formula & symmetry & case & functional & remark & result \\
\hline
half-Heusler niobium iron antimonide(110) slab & - & spin-paired calculation & DFT-r2SCAN & - & E_vac − E_F 4.12 eV \\
monoclinic In5Te6 & C2/m & - & r²SCAN+rVV10 & - & crystal elongation from the Wulff construction 1; flatness of the equilibrium crystal shape 1.073; largest {hkl} Wulff area fraction 33 %; mean specific surface energy of the Wulff polyhedron 0.39 J m⁻²; nanoparticle formation energy (size 5 nm) -0.309 eV atom⁻¹; ECS sphericity 0.93 \\
Al6C3N2 & R-3m & - & DFT-r2SCAN & - & mass per unit volume 3.07 g/cm^3; energy relative to competing phases 52 meV atom⁻¹; cohesive energy 5.59 eV atom⁻¹ \\
CaTi2N3 & Immm & - & DFT-r2SCAN & - & volume 11.8 Å³/atom \\
Ni3B & Pnma & interstitial P & DFT-r2SCAN & with one B atom pushed out of its site, with the framework broken & binding energy of a single interstitial P atom 0.17 eV \\
CuCd2InS4 & I-42m & - & DFT-r2SCAN & - & lowest E_f (antisite pair) 0.21 eV \\
tetragonal SrCa7Ti8O24(211) slab & I-4m2 & - & DFT-r2SCAN & - & surface energy per unit area 1.23 J m⁻² \\
trigonal In2Ga4O9(01-11) slab & P-3c1 & - & DFT-r2SCAN & - & surface energy per unit area 1.40 J m⁻² \\
anti-ThCr2Si2-type La2BiO2(102) slab & - & - & DFT-r2SCAN & - & E_vac − E_F 3.07 eV \\
orthorhombic TbRhAs & Pnma & - & DFT-r2SCAN & - & mass per unit volume 10.10 g/cm^3; energy relative to competing phases 40 meV atom⁻¹; density of states at the Fermi level 0.63 per eV per atom \\
orthorhombic LiNiCu2 & Cmmm & - & DFT-r2SCAN & - & ΔH_f 0.00 eV atom⁻¹ \\
Sc5TiN6 & C2/m & - & DFT-r2SCAN & - & volume 11.0 Å³/atom \\
tetragonal YRh4Ge6 & I-42m & - & DFT (LDA) & - & G-modulus 66 GPa; Young's modulus (Y) 174 GPa \\
Cu8Be15Ga8SnTe32 & P-4 & - & HSEsol & - & volume 24.8 Å³/atom \\
triclinic Ca32Ti7NbN32 & P1 & - & r²SCANh & - & ΔH_f -1.34 eV atom⁻¹ \\
orthorhombic PrNiGe3(101) slab & Cmmm & spin-paired calculation & DFT-r2SCAN & - & surface energy per unit area 1.21 J m⁻² \\